Simulation summary

Q: What does r2SCAN give for La4Ag3Sn (space group I4/mmm, #139)?
A: The ħω_p is 2.64 eV, the root mean square (RMS) electron velocity on the Fermi surface is 2.92 ×10⁵ m/s, the λ × ρ_0 is 22.8 ×10⁻¹⁶ Ω m², the smallest principal plasma frequency is 2.56 eV, the highest plasma frequency ω_p in any direction is 2.78 eV and the product of resistivity and electron mean free path along the most favourable axis is 19.9 ×10⁻¹⁶ Ω m².

Q: What does r2SCAN+U give for FeP4O12 (space group C2/c)?
A: The nearest-neighbour P–O distance is 1.48 Å and the nearest-neighbour Fe–O distance is 1.97 Å.

Q: What does r2SCAN give for La2Zn4SnGe3 (space group P-4m2)?
A: The tin 5s occupation number per atom is 1.5, the centroid of the occupied Sn 5s PDOS (E_F = 0) is -8.00 eV, the tin 5p occupation number per atom is 3.1, the centroid of the occupied Sn 5p PDOS (E_F = 0) is -3.65 eV, the germanium 4s occupation number per atom is 1.6 and the centroid of the occupied Ge 4s PDOS (E_F = 0) is -9.13 eV.

Task: estimate the r2SCAN result for Sr3Cu4Ga4 (space group I-43m, #217).
Answer: DOS at E_F 0.56 per eV per atom

Task: estimate the r2SCAN result for NpIrSn (space group Amm2).
Answer: average Bader charge of Np 1.42 e, average Bader charge of Ir -1.57 e and average Bader charge of Sn 0.15 e

Q: What does r2SCAN give for SbP3O9 (space group Cc, #9)?
A: The volume per atom is 14.9 A^3/atom.

Task: estimate the r2SCAN result for ErWB4 (space group Pbam, #55).
Answer: electron m* (∥ c) 0.39 m_0, effective electron mass in the a direction 0.49 m_0 and m_e*[010] 0.77 m_0

Task: estimate the r2SCAN + SOC result for RbSnS4 (space group P21/c).
Answer: VB spin splitting 0.00 meV, coefficient α of the SOC-induced valence-band spin splitting 0.00 eV Å, conduction-band spin splitting 0.00 meV and k-linear conduction-band spin-splitting coefficient 0.00 eV Å

Q: What does r2SCAN give for Zr4SiC2P (space group P-6m2, #187)?
A: The nearest-neighbour Zr–C distance is 2.33 Å, the nearest-neighbour Zr–P distance is 2.65 Å and the nearest-neighbour Zr–Si distance is 2.84 Å.

Task: estimate the r2SCAN result for Ti2MoC3 (space group Pnma, #62).
Answer: ΔE_f -0.68 eV atom⁻¹

Q: What does r2SCAN give for SrY8 (space group Fmmm)?
A: The elastic constant C11 is 50.3 GPa, the elastic constant C12 is 29.1 GPa, the elastic constant C13 is 26.1 GPa, the elastic constant C22 is 44.2 GPa, the elastic constant C23 is 32.0 GPa and the elastic constant C33 is 42.9 GPa.

Task: estimate the r2SCAN result for Y(SeO4)Cl (space group C2/m, #12).
Answer: avg. Bader vol. (Y) 12.5 Å³, avg. Bader vol. (Se) 8.1 Å³, avg. Bader vol. (Cl) 28.9 Å³ and avg. Bader vol. (O) 15.4 Å³